Task: estimate the PBE barriers and bonds in kinetic Monte Carlo result for Cu grown on −2%-strained Pd(100) at 400 K and a deposition rate of 2 ML/s.
Answer: log10 of the islands per cm² 12.88 and seed left bare at 1 ML 0.796 %

Task: estimate the PBE barriers and bonds in kinetic Monte Carlo result for Au grown on −2%-strained Pd(100) at 305 K and a deposition rate of 0.1 ML/s.
Answer: log10 of the islands per cm² 12.70 and seed left bare at 1 ML 4.60 %